DFT results

| compound | symmetry | functional | result |
|---|---|---|---|
| LaYPd4Sn2 | P-6m2 | PBEsol + SOC | resistivity rise at 300 K 0.35 % per K; resistivity at 77 K 4.7 μΩ cm; resistivity of 8nm wire along best of three axes at 300 K 28 μΩ cm; current weighted mean free path at 300 K 6.2 nm; Drude lifetime at 300 K 9.8 fs; electronic thermal conductivity by Wiedemann Franz at 300 K 32 W/(m K) |
| LiRh2Si2 | P4/mbm | r2SCAN | resistivity rise at 300 K 0.36 % per K; resistivity at 77 K 4.6 μΩ cm; resistivity of 8nm wire along best of three axes at 300 K 49 μΩ cm; current weighted mean free path at 300 K 8.4 nm; Drude lifetime at 300 K 10 fs; electronic thermal conductivity by Wiedemann Franz at 300 K 29 W/(m K) |
| A15 V3Sb | Pm-3n | PBEsol + SOC | resistivity rise at 300 K 0.39 % per K; resistivity at 77 K 10 μΩ cm; resistivity of 8nm wire along best of three axes at 300 K 120 μΩ cm; current weighted mean free path at 300 K 3.4 nm; Drude lifetime at 300 K 13 fs; electronic thermal conductivity by Wiedemann Franz at 300 K 7.7 W/(m K) |
| inverse perovskite Lu3InN | - | r2SCAN | resistivity rise at 300 K 0.38 % per K; resistivity at 77 K 3.7 μΩ cm; resistivity of 8nm wire along best of three axes at 300 K 52 μΩ cm; current weighted mean free path at 300 K 9.8 nm; Drude lifetime at 300 K 19 fs; electronic thermal conductivity by Wiedemann Franz at 300 K 32 W/(m K) |
| Zr2CSb | P6_3/mmc | PBEsol + SOC | resistivity rise at 300 K 0.38 % per K; resistivity at 77 K 3.4 μΩ cm; resistivity of 8nm wire along best of three axes at 300 K 31 μΩ cm; current weighted mean free path at 300 K 5.7 nm; Drude lifetime at 300 K 8.8 fs; electronic thermal conductivity by Wiedemann Franz at 300 K 32 W/(m K) |
| Ta4WMo | P4/mmm | PBEsol + SOC | resistivity rise at 300 K 0.36 % per K; resistivity at 77 K 1.8 μΩ cm; resistivity of 8nm wire along best of three axes at 300 K 17 μΩ cm; current weighted mean free path at 300 K 7.0 nm; Drude lifetime at 300 K 9.4 fs; electronic thermal conductivity by Wiedemann Franz at 300 K 64 W/(m K) |
| rock-salt ThC | Fm-3m | PBEsol + SOC | resistivity rise at 300 K 0.41 % per K; resistivity at 77 K 5.5 μΩ cm; resistivity of 8nm wire along best of three axes at 300 K 79 μΩ cm; current weighted mean free path at 300 K 2.3 nm; Drude lifetime at 300 K 5.1 fs; electronic thermal conductivity by Wiedemann Franz at 300 K 11 W/(m K) |
| rock-salt LaS | Fm-3m | r2SCAN | resistivity rise at 300 K 0.36 % per K; resistivity at 77 K 3.0 μΩ cm; resistivity of 8nm wire along best of three axes at 300 K 29 μΩ cm; current weighted mean free path at 300 K 6.9 nm; Drude lifetime at 300 K 8.4 fs; electronic thermal conductivity by Wiedemann Franz at 300 K 43 W/(m K) |
| HfSb | P2_13 | r2SCAN | resistivity rise at 300 K 0.35 % per K; resistivity at 77 K 3.9 μΩ cm; resistivity of 8nm wire along best of three axes at 300 K 40 μΩ cm; current weighted mean free path at 300 K 8.9 nm; Drude lifetime at 300 K 13 fs; electronic thermal conductivity by Wiedemann Franz at 300 K 34 W/(m K) |
| Mn5Si3-type Zr5Si3 | - | r2SCAN | resistivity rise at 300 K 0.37 % per K; resistivity at 77 K 5.1 μΩ cm; resistivity of 8nm wire along best of three axes at 300 K 34 μΩ cm; current weighted mean free path at 300 K 7.0 nm; Drude lifetime at 300 K 16 fs; electronic thermal conductivity by Wiedemann Franz at 300 K 19 W/(m K) |
| anti-Th3P4-type La4Sb3 | - | PBEsol + SOC | resistivity rise at 300 K 0.34 % per K; resistivity at 77 K 34 μΩ cm; resistivity of 8nm wire along best of three axes at 300 K 190 μΩ cm; current weighted mean free path at 300 K 1.7 nm; Drude lifetime at 300 K 7.5 fs; electronic thermal conductivity by Wiedemann Franz at 300 K 4.5 W/(m K) |
| Y2Cu2Te | P-6m2 | PBEsol + SOC | resistivity rise at 300 K 0.35 % per K; resistivity at 77 K 8.4 μΩ cm; resistivity of 8nm wire along best of three axes at 300 K 48 μΩ cm; current weighted mean free path at 300 K 5.3 nm; Drude lifetime at 300 K 11 fs; electronic thermal conductivity by Wiedemann Franz at 300 K 17 W/(m K) |
| Zr2Si | I4/mcm | r2SCAN | resistivity rise at 300 K 0.38 % per K; resistivity at 77 K 2.4 μΩ cm; resistivity of 8nm wire along best of three axes at 300 K 20 μΩ cm; current weighted mean free path at 300 K 9.9 nm; Drude lifetime at 300 K 19 fs; electronic thermal conductivity by Wiedemann Franz at 300 K 36 W/(m K) |
| SrNiGe | Pnma | r2SCAN | resistivity rise at 300 K 0.35 % per K; resistivity at 77 K 11 μΩ cm; resistivity of 8nm wire along best of three axes at 300 K 50 μΩ cm; current weighted mean free path at 300 K 4.6 nm; Drude lifetime at 300 K 13 fs; electronic thermal conductivity by Wiedemann Franz at 300 K 12 W/(m K) |
| Ti2SbP | P6_3/mmc | r2SCAN | resistivity rise at 300 K 0.40 % per K; resistivity at 77 K 2.9 μΩ cm; resistivity of 8nm wire along best of three axes at 300 K 64 μΩ cm; current weighted mean free path at 300 K 12 nm; Drude lifetime at 300 K 31 fs; electronic thermal conductivity by Wiedemann Franz at 300 K 23 W/(m K) |
| SrIn2 | P6_3/mmc | r2SCAN | resistivity rise at 300 K 0.35 % per K; resistivity at 77 K 8.8 μΩ cm; current weighted mean free path at 300 K 33 nm; Drude lifetime at 300 K 44 fs; electronic thermal conductivity by Wiedemann Franz at 300 K 17 W/(m K); plasma energy 1.6 eV |
| Sc5SeS4 | R-3m | r2SCAN | resistivity rise at 300 K 0.36 % per K; resistivity at 77 K 8.3 μΩ cm; resistivity of 8nm wire along best of three axes at 300 K 56 μΩ cm; current weighted mean free path at 300 K 2.4 nm; Drude lifetime at 300 K 4.0 fs; electronic thermal conductivity by Wiedemann Franz at 300 K 14 W/(m K) |
| rocksalt HfC | Fm-3m | PBEsol + SOC | resistivity rise at 300 K 0.51 % per K; resistivity at 77 K 1.1 μΩ cm; resistivity of 8nm wire along best of three axes at 300 K 45 μΩ cm; current weighted mean free path at 300 K 25 nm; Drude lifetime at 300 K 30 fs; electronic thermal conductivity by Wiedemann Franz at 300 K 48 W/(m K) |
| Ho2Ni2Pb | Cmmm | r2SCAN | resistivity rise at 300 K 0.35 % per K; resistivity at 77 K 4.8 μΩ cm; resistivity of 8nm wire along best of three axes at 300 K 23 μΩ cm; current weighted mean free path at 300 K 5.8 nm; Drude lifetime at 300 K 9.3 fs; electronic thermal conductivity by Wiedemann Franz at 300 K 31 W/(m K) |
| Sc8Te | P-62m | PBEsol + SOC | resistivity rise at 300 K 0.36 % per K; resistivity at 77 K 16 μΩ cm; resistivity of 8nm wire along best of three axes at 300 K 51 μΩ cm; current weighted mean free path at 300 K 2.2 nm; Drude lifetime at 300 K 9.3 fs; electronic thermal conductivity by Wiedemann Franz at 300 K 7.4 W/(m K) |
| Ca5Cu2Ga | I4/mcm | r2SCAN | resistivity rise at 300 K 0.35 % per K; resistivity at 77 K 12 μΩ cm; resistivity of 8nm wire along best of three axes at 300 K 88 μΩ cm; current weighted mean free path at 300 K 5.6 nm; Drude lifetime at 300 K 14 fs; electronic thermal conductivity by Wiedemann Franz at 300 K 13 W/(m K) |
| CaNi3AgB | P6/mmm | r2SCAN | resistivity rise at 300 K 0.40 % per K; resistivity at 77 K 1.5 μΩ cm; resistivity of 8nm wire along best of three axes at 300 K 13 μΩ cm; current weighted mean free path at 300 K 16 nm; Drude lifetime at 300 K 28 fs; electronic thermal conductivity by Wiedemann Franz at 300 K 63 W/(m K) |
| Ca2Cu2Ga | Immm | r2SCAN | resistivity rise at 300 K 0.35 % per K; resistivity at 77 K 3.5 μΩ cm; resistivity of 8nm wire along best of three axes at 300 K 17 μΩ cm; current weighted mean free path at 300 K 8.9 nm; Drude lifetime at 300 K 13 fs; electronic thermal conductivity by Wiedemann Franz at 300 K 38 W/(m K) |
| ullmannite-type NiSbSe | - | PBEsol + SOC | resistivity rise at 300 K 0.36 % per K; resistivity at 77 K 4.7 μΩ cm; resistivity of 8nm wire along best of three axes at 300 K 66 μΩ cm; current weighted mean free path at 300 K 8.9 nm; Drude lifetime at 300 K 17 fs; electronic thermal conductivity by Wiedemann Franz at 300 K 25 W/(m K) |